Calculations on Ni3Ag2Ga [Cmmm] with PET-OMat-S (machine-learned potential) yield a min. optical phonon freq. at Γ (imag. as negative) of 11.48 1/cm.